Calculated properties

Crystal & Theory & Work per unit area to separate the interface into two free surfaces [J/m^2] & Minimum interfacial distance [angstrom] & ΔΦ (Pt relative to Ti₃B₄) [eV] \\
\hline
Pt(111) on a Ti₃B₄(001) substrate & r2SCAN+rVV10 & 4.95 & 2.35 & 2.05 \\